Calculated properties

Task: estimate the HSE06 hybrid DFT result for tetragonal In3CuP2Te2 [#115].
Answer: average volume per atom 28.0 Å^3/atom